Simulation summary

Calculations on Ag3Ga3Mg [R-3, No. 148] with r2SCAN meta-GGA yield a bare plasma frequency ω_pl of 5.14 eV, a v_F,rms of 9.33 ×10⁵ m/s, a ρ_0 × λ of 18.3 ×10⁻¹⁶ Ω m², a lowest plasma frequency ω_p of 4.85 eV, a highest plasma frequency ω_p in any direction of 5.68 eV and a best-axis ρλ of 15.5 ×10⁻¹⁶ Ω m². Calculations on InNiPdZn [F-43m, No. 216] with r2SCAN meta-GGA yield a bare plasma frequency ω_pl of 7.33 eV, a v_F,rms of 8.34 ×10⁵ m/s and a ρ_0 × λ of 7.76 ×10⁻¹⁶ Ω m². With r2SCAN meta-GGA, we obtain for NiPd2Cu [Fm-3m] a bare plasma frequency ω_pl of 5.44 eV, a v_F,rms of 3.92 ×10⁵ m/s, a ρ_0 × λ of 9.43 ×10⁻¹⁶ Ω m² and a degree of transport spin polarisation of 45 %. With r2SCAN meta-GGA, we obtain for Ag5Al2Au5 [C2/m, No. 12] a bare plasma frequency ω_pl of 6.70 eV, a v_F,rms of 10.6 ×10⁵ m/s, a ρ_0 × λ of 12.0 ×10⁻¹⁶ Ω m², a lowest plasma frequency ω_p of 6.35 eV, a highest plasma frequency ω_p in any direction of 6.92 eV and a best-axis ρλ of 11.3 ×10⁻¹⁶ Ω m². With r2SCAN meta-GGA, we obtain for TiZn3Ga3 [R-3m] a bare plasma frequency ω_pl of 4.98 eV, a v_F,rms of 7.20 ×10⁵ m/s, a ρ_0 × λ of 16.6 ×10⁻¹⁶ Ω m², a lowest plasma frequency ω_p of 4.51 eV, a highest plasma frequency ω_p in any direction of 5.20 eV and a best-axis ρλ of 16.2 ×10⁻¹⁶ Ω m². With r2SCAN meta-GGA, we obtain for Cu2ScSr [P4/mmm, No. 123] a bare plasma frequency ω_pl of 4.43 eV, a v_F,rms of 4.13 ×10⁵ m/s, a ρ_0 × λ of 10.9 ×10⁻¹⁶ Ω m², a lowest plasma frequency ω_p of 3.76 eV, a highest plasma frequency ω_p in any direction of 4.73 eV and a best-axis ρλ of 9.64 ×10⁻¹⁶ Ω m². With r2SCAN+rVV10, we obtain for PdPtSb6 [C2/m, No. 12] a bare plasma frequency ω_pl of 3.44 eV, a v_F,rms of 4.57 ×10⁵ m/s, a ρ_0 × λ of 20.5 ×10⁻¹⁶ Ω m², a lowest plasma frequency ω_p of 3.40 eV, a highest plasma frequency ω_p in any direction of 3.51 eV and a best-axis ρλ of 19.7 ×10⁻¹⁶ Ω m². With r2SCAN meta-GGA, we obtain for FeGe2Y6 [P-62m, No. 189] a bare plasma frequency ω_pl of 1.59 eV, a v_F,rms of 2.31 ×10⁵ m/s, a ρ_0 × λ of 47.4 ×10⁻¹⁶ Ω m², a lowest plasma frequency ω_p of 1.46 eV, a highest plasma frequency ω_p in any direction of 1.82 eV and a best-axis ρλ of 37.5 ×10⁻¹⁶ Ω m².